We ran GGA-PBE on a neutral vacancy on the N sublattice (next to 6 Ti) in Ti$_2$Hf$_2$CN$_3$ [R$\bar{3}$m, rhombohedral] (32-atom supercell) and found that its average outward relaxation of the first-neighbor shell around the defect is 0.104 Å and its greatest distance moved by any host atom is 0.105 Å.